Calculated properties

## α-cristobalite SiO2(101) with 4.9 single silanols per nm², etch step (*O)2SiF2 + HF(g) + HF(g) → (*O)SiF3 + *OH + HF(g) (HF breaking the Si-O back bond, with a second HF as the proton's relay; once the site has reacted with 1 HF), 1.63 nm² cell
r²SCAN+rVV10 results
remark: this method missed its lab check on barriers; a higher saddle may lie on the way
reaction barrier with respect to the adsorbed reactant: 1.41 eV
saddle-point energy relative to the separated reactants: -0.01 eV
reverse barrier height referenced to the adsorbed products: 0.95 eV

## ZrO₂:Si (Pca2₁, Si on 6.25% of cation sites), (001) film, -3% biaxial strain, one Zr₃₀Si₂O₆₄ SQS
LDA results
remark: not checked against measurements
cell length a: 5.080 Å
b: 4.854 Å
cell length c: 5.121 Å

## isolated Br⁰–Sn⁰ atom pair, lowest-lying state found, unrestricted orbitals
scalar-relativistic r²SCAN results
number of spin-up minus spin-down electrons with the atoms 0.3 Å apart: 3
number of spin-up minus spin-down electrons with the atoms 0.35 Å apart: 1
number of spin-up minus spin-down electrons with the atoms 0.4 Å apart: 1
number of spin-up minus spin-down electrons with the atoms 0.5 Å apart: 3
number of spin-up minus spin-down electrons with the atoms 0.6 Å apart: 1
number of spin-up minus spin-down electrons with the atoms 0.7 Å apart: 3

## Ce-substituted Hf₀.₅Zr₀.₅O₂ with the tetragonal P42/nmc structure and an Ce cation fraction of 6.25%, coherent with the (111) plane of the polar phase at -2% biaxial strain, in its own most stable orientation, one SQS supercell (Hf₁₅Zr₁₅Ce₂O₆₄)
r²SCAN+rVV10 results
remark: the tetragonal cell is distorted, and is tetragonal only on average
volume per cation site: 34.67 Å³
in-plane film stress, averaged over the two in-plane directions (tensile > 0): 1.9 GPa

## bare Ru(0001) surface, ordered monolayer of the alkyne C6H10 (R-C≡CH → RCC* + ½ H2, R = butyl), molecular coverage 5.29 nm⁻², 1 per periodic cell
BEEF-vdW on rev-vdW-DF2 geometries results
remark: not checked against measurements
energy change per molecule on reaction of the gas with the uncoated surface (negative if energy is released): -2.14 eV
work function Φ of the uncoated substrate: 5.23 eV

## amorphous In-Ga-Zn-O (In:Ga:Zn = 4:1:1), O atom (bonded to 3 In and 1 Zn; 3.97 Å from the defect) at an O vacancy holding two H (charge +2; as one H on metal and a hydroxyl; the missing O was bonded to 2 In, 1 Ga and 1 Zn; nearest metals In at 1.6 Å, Ga at 2.4 Å, In at 2.5 Å, Zn at 2.8 Å and In at 3.7 Å)
HSE06 on r²SCAN geometries results
remark: such values missed their lab check; a learned potential made the glass; the sign means little, as η is near 1
¹⁷O quadrupolar coupling constant C_Q: 3.28 MHz

## amorphous In-Ga-Zn-O (In:Ga:Zn = 3:1:2), O atom (bonded to 2 In and 2 Zn; 3.26 Å from the defect) at an O vacancy (charge 0; the missing O was bonded to 1 In, 1 Ga and 2 Zn; nearest metals Ga at 1.8 Å, Zn at 1.9 Å, Zn at 2.4 Å, In at 2.5 Å and In at 3.4 Å)
HSE06 on r²SCAN geometries results
remark: such values missed their lab check; a learned potential made the glass; the sign means little, as η is near 1
¹⁷O quadrupolar coupling constant C_Q: 1.23 MHz

## Mo(110) surface with a 1/2 ML (2×1) oxygen overlayer in threefold sites, surface Mo atom (bonded to 2 O and 10 Mo, and to C of the adsorbate; 1.2 Å below the adsorbate-free surface's top heavy atom; one of 2 alike) beside reacted Mo(CO)6 (split into C5MoO5 (on Mo and O) and CO (on Mo)), adsorption density 0.89 nm⁻²
RPBE ΔSCF on r²SCAN+rVV10 geometries results
remark: its lab check passed, but had no case like this; other products may be lower
BE(Mo 3d5/2) relative to the Fermi edge with single-line experimental calibration: 228.15 eV
XPS chemical shift of Mo 3d5/2 from the substrate component: 0.25 eV

## the gas-phase dissociative electron attachment e⁻ + RhHF2 → RhF2⁻ + H
ωB97M-V//ωB97X-D3(BJ) results
remark: not checked against measurements
thermochemical reaction threshold ΔE(0 K): -0.52 eV

## sixth transition state in the aqueous cleavage of the Si-N bond of Si(NH2)2F-NHSiH3 (a cluster model of silicon nitride) by water (helped by H2SO4), 3 further explicit waters, etchant at 1 mol/L, its parts already together, associative path; at this point: Si-O breaks
B3LYP-D4/C-PCM results
Si–N distance to the leaving group: 1.852 Å
unsigned wavenumber of the imaginary mode: 116 cm^-1

## T-phase (P42/nmc) ZrO₂ (112) film with 4 layers of metal ions and vacuum on both sides, orientation given in the axes of a 3.6 × 3.6 × 5.2 Å cell, both faces clean
r²SCAN+rVV10 results
remark: not checked against measurements; the film left that phase as it relaxed, and what it became depends on the search
surface excess energy per unit area relative to the parent crystal, averaged over both sides: 1.657 J/m^2
total energy relative to the bulk m-phase (P21/c): 1017.4 meV per cation
abs(E_vac(top face) − E_vac(bottom face)): 0.00 eV

## reaction NH3* + O* → NH2* + OH* on Ni/Si-terminated NiSi(010) (axes b < a < c)
harmonic transition-state theory on r²SCAN+rVV10//rev-vdW-DF2 results
remark: the same calculation in rev-vdW-DF2 missed its lab check on barriers
log₁₀(k_1/s⁻¹), forward step, per site with θ = 1 for each adsorbed reactant, T = 200 °C: 6.4
log₁₀(k_1/s⁻¹), forward step, per site with θ = 1 for each adsorbed reactant, T = 300 °C: 7.4
log₁₀(k_1/s⁻¹), forward step, per site with θ = 1 for each adsorbed reactant, T = 400 °C: 8.1
log10 of the reverse rate coefficient in s⁻¹ per surface site at 300 °C, for unit coverages of the reacting species: 8.2

## gas-phase dissociation SiEt(OMe)2 → Si(OMe)2 + C2H5
B2GP-PLYP-D3(BJ)//ωB97X-D3(BJ) results
remark: not checked against measurements
BDE at 0 K: 1.50 eV

## hexagonal wurtzite Al₀.₆₇Sc₀.₃₃N(0001) slab between the Ti-terminated (111) surfaces of two TiN electrodes shorted together, 10-cation-plane alloy film, zigzag-chain minority-cation order, TiN (rock salt) strained to match, abrupt contacts, single-domain state, planes indexed from the contact P points away from
r²SCAN+rVV10 results
remark: not checked against measurements; the electrode is strained by up to 5.6%
out-of-plane polar cation–anion displacement in cation layer 7: 0.53 Å
out-of-plane polar cation–anion displacement in cation layer 8: 0.53 Å
out-of-plane polar cation–anion displacement in cation layer 9: 0.52 Å
out-of-plane polar cation–anion displacement in cation layer 10: 0.56 Å

## substrate-free Hf₀.₅Zr₀.₅O₂ film with a thickness of 8 cation layers, cut parallel to the (011) plane of the polar Pca21 crystal, polarization along the c axis, alternating Hf/Zr layers, coverage of 1 HF per 37 Å² on each surface
r²SCAN+rVV10 results
remark: the same calculation in HSE06 missed its lab check; it may have no barrier to the lower form; sensitive to the arrangement of H; only metastable; the k-mesh can miss a band edge
ionization energy (IE) from the bulk VBM at the face with positive polarization charge: 7.02 eV
ionization energy (IE) from the bulk VBM at the face with negative polarization charge: 8.95 eV

## bare Cu(111), Si atom (in Cl3Si; bonded to 3 Cl, and to Cu of the surface) of reacted SiCl4 (split into Cl3Si (on Cu) and Cl (on Cu)), coverage 1.14 per nm²
r²SCAN ΔSCF on r²SCAN+rVV10 geometries results
remark: not checked against measurements; other products may be lower
Si 2p3/2 CLS relative to Si coordinated to 4 Cl in an isolated SiCl₄ molecule, with the pre-adsorption surface work function added: -3.88 eV
Si 2p3/2 binding-energy shift excluding final-state relaxation, with the pre-adsorption surface work function added (reference: Si bonded to 4 Cl in gas-phase SiCl₄): -1.05 eV
Si 2p3/2 binding-energy shift due to final-state effects, relative to silicon bonded to 4 chlorine atoms in gaseous SiCl₄, after adding the work function of the surface without adsorbates: -2.83 eV